Computed values

We ran DFT-LDA on a (100) slab of Sc2ZrO in Cmmm (4.8 Å film) (remark: doubtful: it includes the strain energy of another functional's geometry) and found that its specific surface energy is 1.6 J/m². We ran DFT (PBEsol) on MgSc2Hf in R-3m and found that its V/N is 23 Å^3/atom. When a neutral Co-site vacancy (7-fold site) in Ta4Co5Sb5 in I-4 (28-atom cell) is calculated with DFT (r2SCAN), the calculated widest band gap in the vicinity of the Fermi level is 0.869 eV and the calculated occupied-unoccupied gap is 0.000 eV. When the (101) surface of FeAu4 in I4/mmm (8.4 Å film) is calculated with hybrid DFT (HSE06), the calculated VBM–CBM gap is 0.0 eV. When a Ta dopant on a Sc site in MgLaSc2Pd4 in R-3m (1 in 8) is calculated with MS1, the DOS near EF (about ±0.4 eV) is 0.622 states/eV per atom. When Cl substituting for Se (site 6 of 6) in Ga3AlSe3S in P3m1 (1 in 18) is calculated with r2SCAN+D3(BJ), the calculated widest band gap in the vicinity of the Fermi level is 0.983 eV and the calculated occupied-unoccupied gap is 0.000 eV. We ran PBEsol+DMFT on a two-dimensional crystal of MnTa2S6 in C2/m (2 layers) and found that its calculated VBM–CBM gap is 0.0 eV. When a N dopant on an O site in Ba2YbReO6 in Fm-3m (1 in 24) is calculated with DFT (r2SCAN), the lattice parameter along the a axis is 8.343 Å, the average distance from the dopant site to its nearest neighbor is 1.766 Å and the volume change per atom is 0.273 %. When B substituting for Al in B2 CoAl in Pm-3m (3.12% B) is calculated with DFT (r2SCAN) (remark: doubtful: the k-mesh, or the interpolation on it, may be too coarse), the DOS near EF (about ±0.4 eV) is 0.436 states/eV per atom. We ran HISS on Ca3Y3As2PS3 in Cm and found that its direction-averaged hole mass mh (harmonic mean) is 0.425 m_e, its Hill-averaged shear modulus GH is 48.72 GPa, its isotropic Young's modulus in the Voigt–Reuss–Hill (VRH) scheme is 118.2 GPa, its frequency of the highest optical mode at Γ in the computed cell is 284.0 cm⁻¹, its mixing enthalpy with respect to R3m CaYAsS and R3m CaYPS is 1.125 meV atom⁻¹ and its VRH Poisson's ratio is 0.213. When Nb substituting for Si (next to 4 Hf and 4 Si) in HfSi2 in C2/c (1 in 20) is calculated with GAM (remark: doubtful: it relaxed to a cell whose proportions differ from the given one's by over 8%), the DOS near EF (about ±0.4 eV) is 0.333 states/eV per atom. We ran DFT-LDA on ordered ZnSi0.5Ge0.5P1.5Sb0.5 in P1 and found that its Hill-averaged shear modulus GH is 49.32 GPa, its isotropic Young's modulus in the Voigt–Reuss–Hill (VRH) scheme is 123.1 GPa, its frequency of the highest optical mode at Γ in the computed cell is 464.5 cm⁻¹, its mixing enthalpy with respect to C2 Zn2Si2P3Sb and C2 Zn2Ge2P3Sb is -0.184 meV atom⁻¹, its VRH Poisson's ratio is 0.248 and its polycrystalline longitudinal sound velocity is 5.713 km/s. When a Sb dopant on a Sn site in Zr5Sn3C in P6_3/mcm (1 in 12) is calculated with PET-MAD-S 1.6 (machine-learned potential), the energy of substitution is -0.5 eV. We ran GW (G₀W₀@r2SCAN) on a neutral native Mn interstitial in SrB2MnO6 in R-3 (40-atom cell) (remark: doubtful) and found that its calculated widest band gap in the vicinity of the Fermi level is 2.002 eV. We ran DFT (PBEsol) on Cd2HgSSe2 in Cmc2_1 and found that its formation energy per atom is -0.5 eV per atom. We ran DFT (r2SCAN) on Mo substituting for Ca in Ca4Al6O13 in I-43m (1 in 8) and found that its calculated widest band gap in the vicinity of the Fermi level is 2.388 eV.